Simulation summary

| compound | symmetry | system | functional | calculated band gap [eV] |
|---|---|---|---|---|
| MgInAsSe | No. 160 | - | LDA | 0.5 |
| (110)-oriented Ti₃RuZn₂ surface | No. 123 | t_film = 10.9 Å | HSE | 0.0 |
| Ga2V2O7 | C2/m | - | r²SCAN+rVV10 | 0.3 |
| (010)-oriented WMo₂Ge₆ surface | No. 71 | t_film = 4.1 Å | r²SCAN | 0.0 |
| (110)-oriented TaWGe₂Si₂ surface | No. 123 | t_film = 4.6 Å | HSE12s+SOC | 0.0 |
| ordered Al₀.₅Ga₀.₅BiO₄ | No. 71 | - | SCAN0 | 2.1 |
| (101)-oriented L10 VPt surface | - | t_film = 6.6 Å | GGA-PBEsol | 0.0 |
| Mg3HfTiMnN6 | C2 | - | PBEsol+DMFT | 1.3 |
| (001)-oriented Pt₅NiCu₆ surface | No. 71 | t_film = 11.4 Å | r²SCAN | 0.0 |
| TaFeTe2 | P3m1 | sheet, 1 layer | rVV10 | 0.0 |
| Fe₈In | No. 12 | - | GGA-PBEsol | 0.0 |
| (010)-oriented ZrNbSi surface | No. 62 | t_film = 5.4 Å | GGA-PBEsol | 0.0 |